Simulation summary

MoWGe2Si2 (space group P4mm), 1/1 superlattice by DFT-LDA -> density of electronic states g(E) within roughly 0.4 eV on either side of the Fermi level 0.212 states/eV per atom
Ga4PAsBiSb (space group Cm), 2 + 2 superlattice by GGA-PBEsol (remark: doubtful: the k-mesh, or the interpolation on it, may be too coarse) -> density of electronic states g(E) within roughly 0.4 eV on either side of the Fermi level 0.087 states/eV per atom
BaLaAl2Si2 (space group P6/mmm), 2/2 superlattice by PW91 -> density of electronic states g(E) within roughly 0.4 eV on either side of the Fermi level 0.523 states/eV per atom
Ni2SeS (space group R3m), 2/2 superlattice by LAK -> density of electronic states g(E) within roughly 0.4 eV on either side of the Fermi level 0.512 states/eV per atom
HfTiC2 (space group P-6m2) by RPBE -> density of electronic states g(E) within roughly 0.4 eV on either side of the Fermi level 0.149 states/eV per atom
Pt2NiPdGe4 (space group Pm), 1/1 superlattice by GGA-PBE -> density of electronic states g(E) within roughly 0.4 eV on either side of the Fermi level 0.311 states/eV per atom
γ-TiAl (space group P4/mmm), 1/1 superlattice by PW91 -> density of electronic states g(E) within roughly 0.4 eV on either side of the Fermi level 0.894 states/eV per atom, Drude plasma energy ħω_p averaged over directions 4.820 eV, basal-plane Drude plasma energy ħω_p 4.992 eV, c-axis Drude plasma frequency 4.457 eV, bulk resistivity × MFP, directional mean 8.879 10⁻¹⁶ Ω m², ρ0λ within the basal plane 8.273 10⁻¹⁶ Ω m²
MnCrN2F2 (space group Cmmm), 1/1 superlattice by MS2 -> density of electronic states g(E) within roughly 0.4 eV on either side of the Fermi level 0.176 states/eV per atom, spin polarization near EF 99.56 %, maximum spin magnetic moment on a single atom 3.285 μ_B
Zr2Ta2C2PN (space group P4/mmm), 1 + 1 superlattice by GGA-PBEsol -> density of electronic states g(E) within roughly 0.4 eV on either side of the Fermi level 0.351 states/eV per atom
HfZrTaNbS8 (space group P2/m), 1/1 superlattice by r²SCAN+rVV10 (remark: doubtful) -> density of electronic states g(E) within roughly 0.4 eV on either side of the Fermi level 0.357 states/eV per atom
Al6SnAu (space group P4/nmm), 2/2 superlattice by GGA-PBE (remark: doubtful: the k-mesh, or the interpolation on it, may be too coarse) -> density of electronic states g(E) within roughly 0.4 eV on either side of the Fermi level 0.419 states/eV per atom
Ca2PbSn5 (space group Pmmm) by r²SCAN -> density of electronic states g(E) within roughly 0.4 eV on either side of the Fermi level 0.395 states/eV per atom
Re2SSeTe2 (space group P3m1) by rev-vdW-DF2 -> density of electronic states g(E) within roughly 0.4 eV on either side of the Fermi level 0.756 states/eV per atom
TaPbS2 (space group P63/mmc) by GGA-PBE (remark: doubtful) -> density of electronic states g(E) within roughly 0.4 eV on either side of the Fermi level 0.303 states/eV per atom
Si3Ge3Sn2 (space group Pc), 2/2 superlattice by GGA-PBEsol -> density of electronic states g(E) within roughly 0.4 eV on either side of the Fermi level 0.132 states/eV per atom
CuGeO2 (space group P3m1) by DFT-LDA (remark: doubtful: the average over energy may be far from the value at the Fermi level itself, and can even change the other way) -> density of electronic states g(E) within roughly 0.4 eV on either side of the Fermi level 0.550 states/eV per atom
TiAlW4 (space group Cmme), 2 + 2 superlattice by GGA-PBE -> density of electronic states g(E) within roughly 0.4 eV on either side of the Fermi level 0.722 states/eV per atom
PbSi2Ge3 (space group Imm2) by SCAN -> density of electronic states g(E) within roughly 0.4 eV on either side of the Fermi level 0.071 states/eV per atom
fcc Pt by GGA-PBE (remark: doubtful) -> density of electronic states g(E) within roughly 0.4 eV on either side of the Fermi level 1.554 states/eV per atom
AgGaO2 (space group P3m1) by r²SCAN -> density of electronic states g(E) within roughly 0.4 eV on either side of the Fermi level 0.123 states/eV per atom
FeCoB2 (space group Pmn21) by AM05 -> density of electronic states g(E) within roughly 0.4 eV on either side of the Fermi level 0.685 states/eV per atom, maximum spin magnetic moment on a single atom 1.201 μ_B
Ti2AlN (space group P63/mmc) by r²SCAN -> density of electronic states g(E) within roughly 0.4 eV on either side of the Fermi level 0.425 states/eV per atom
AuBiPCl (space group R3m) by DFT-LDA -> density of electronic states g(E) within roughly 0.4 eV on either side of the Fermi level 0.506 states/eV per atom
CdNiO2 (space group P3m1) by GGA-PBE -> density of electronic states g(E) within roughly 0.4 eV on either side of the Fermi level 0.504 states/eV per atom, spin polarization near EF -70.39 %, maximum spin magnetic moment on a single atom 1.507 μ_B